{"compound": "bare rutile GeO2(110)", "system": "ordered monolayer of the thiol C6H6S (R-SH → RS* + H*, R = phenyl, H* on a surface anion)", "method": "rev-vdW-DF2", "remark": "this kind of calculation missed its lab check; sensitive to the slab's thickness; at one density or more, not every molecule is bonded to the surface; at one density or more, protons moved, so the layer isn't quite the equation's product", "packing density with the lowest energy per molecule among 2.8, 3.74 and 4.2 [molecules/nm²]": 2.80}